{"compound": "CdNiC2O6", "space_group": "R-3", "system": "-1% biaxial strain in the (0001) plane", "method": "LDA", "computed bandgap [eV]": 1.35}